Computed values

intermetallic U₄Ir₄TlIn (space group P4/m), +1.5% biaxial strain in the (001) plane
functional: DFT-r2SCAN
density of states within about 0.2 eV of the Fermi level: 1.188 states/eV per atom
spin polarisation near the Fermi level: 45.07 %
largest spin moment on one atom: 1.839 μB

Ta4Ga3Al (space group Pmm2), +0.5% uniaxial strain along [001]
functional: r²SCAN+SOC
density of states within about 0.2 eV of the Fermi level: 0.210 states/eV per atom

IrGe (space group F-43m)
functional: DFT-HSE06
density of states within about 0.2 eV of the Fermi level: 0.330 states/eV per atom
mean Fermi velocity: 9.445 10⁵ m/s
shear modulus (Hill average): 12.74 GPa
Young's modulus (Hill average): 37.10 GPa
energy relative to the Pnma structure: 611.9 meV/atom
Poisson's ratio (Hill average): 0.456

L12 Co₃V, +1% biaxial strain in the (111) plane
functional: SOGGA
density of states within about 0.2 eV of the Fermi level: 0.889 states/eV per atom
mean Fermi velocity: 2.707 10⁵ m/s
energy relative to the unstrained cell: 4.093 meV/atom
mean in-plane stress, positive in tension: 6.244 GPa

intermetallic Cr₃Fe₅ (space group Cmmm), +1% biaxial strain in the (001) plane
functional: DFT-r2SCAN
remark: doubtful
density of states within about 0.2 eV of the Fermi level: 1.011 states/eV per atom
spin polarisation near the Fermi level: -31.02 %
largest spin moment on one atom: 2.401 μB

Ge3Si2C (space group Cm), +1% biaxial strain in the (001) plane
functional: DFT-PBEsol
density of states within about 0.2 eV of the Fermi level: 0.091 states/eV per atom
energy relative to the unstrained cell: 2.027 meV/atom
mean in-plane stress, positive in tension: 1.965 GPa

HfZr4Ag (space group P4/mmm)
functional: DFT-r2SCAN
density of states within about 0.2 eV of the Fermi level: 1.074 states/eV per atom
shear modulus (Hill average): 39.85 GPa
Young's modulus (Hill average): 105.3 GPa
elastic constant C11: 158.8 GPa
elastic constant C12: 43.64 GPa
elastic constant C13: 88.01 GPa

NaAg3VTe4 (space group P-43m)
functional: PBEsol+SOC
density of states within about 0.2 eV of the Fermi level: 0.394 states/eV per atom
largest spin moment on one atom: 1.269 μB
largest orbital moment on one atom, in size: 0.028 μB

In₂Ni₂Co₂CdMg (space group P4̄m2), at 4 GPa
functional: DFT-HSE06
density of states within about 0.2 eV of the Fermi level: 0.294 states/eV per atom
spin polarisation near the Fermi level: -12.22 %
largest spin moment on one atom: 1.801 μB

SrAg2GeO4 (space group I222)
functional: DFT (LDA)
density of states within about 0.2 eV of the Fermi level: 0.047 states/eV per atom

intermetallic PtMn₈ (space group I4/mmm)
functional: DFT-r2SCAN
density of states within about 0.2 eV of the Fermi level: 1.187 states/eV per atom

B2 GaCo, at 10 GPa
functional: HISS
density of states within about 0.2 eV of the Fermi level: 0.230 states/eV per atom
mean Fermi velocity: 4.012 10⁵ m/s

AuCd-type PtMo
functional: DFT-r2SCAN
density of states within about 0.2 eV of the Fermi level: 0.660 states/eV per atom
mean Fermi velocity: 3.987 10⁵ m/s

LiAc2OsSe6 (space group Fm-3m)
functional: DFT-r2SCAN
density of states within about 0.2 eV of the Fermi level: 0.900 states/eV per atom

GaAl₂P₂As (space group I4mm)
functional: MS-PBEl
density of states within about 0.2 eV of the Fermi level: 0.389 states/eV per atom

Mn4PAs3 (space group Pm), +2.4% uniaxial strain along [001]
functional: DFT-r2SCAN
density of states within about 0.2 eV of the Fermi level: 0.550 states/eV per atom
spin polarisation near the Fermi level: -10.83 %
largest spin moment on one atom: 2.380 μB